| Formula | Symmetry | System | Functional | Remark | Result |
|---|---|---|---|---|---|
| bare Co(0001) | - | Cl atom (in Cl2Si; bonded to Si) of reacted Si2Cl6 (split into Cl3Si2 (on Co) and 3 × Cl (on Co)), coverage 1.19 per nm² | r²SCAN ΔSCF on r²SCAN+rVV10 geometries | its lab check passed, but had no case like this; other products may be lower | core-level Cl 2p3/2 binding energy (from the Fermi level, calibrated to one measured line) 198.93 eV |
| amorphous In-Zn oxide (In:Zn = 1:3) | - | O atom (bonded to 1 In and 3 Zn; to 1 In and 2 Zn without the defect; 2.84 Å from the defect) at an O vacancy holding two H (charge +2; as one H on metal and a hydroxyl; the missing O was bonded to 1 In and 3 Zn; nearest metals Zn at 2.0 Å, Zn at 2.3 Å, Zn at 2.4 Å, In at 2.4 Å and Zn at 3.2 Å) | DFT (r2SCAN) | such values missed their lab check; a learned potential made the glass | quadrupole coupling C_Q of ¹⁷O 3.38 MHz; field-gradient asymmetry η 0.24 |
| vacant Si site near the interface between a pseudomorphic Si0.75Ge0.25 layer and its Si(001) substrate | - | 4.8 Å into the Si from interface 1, at a site bonded to 4 Si | TASK | one site in one model; the same calculation in HSE06 missed its lab check | effective correlation energy U (charge +1) 0.06 eV; effective correlation energy U (charge 0) 0.63 eV; effective correlation energy U (charge -1) 0.06 eV |
| Al3Sc | Pm-3m | W on Sc's site | DFT (r2SCAN) | not checked against measurements | formation energy relative to that of W's most stable site (extreme Al-rich limit, where a native defect costs no energy) 0.00 eV; formation energy relative to that of W's most stable site (extreme Sc-rich limit, where a native defect costs no energy) 1.90 eV; formation energy relative to that of W's most stable site (chemical potentials midway between their two extremes) 0.17 eV |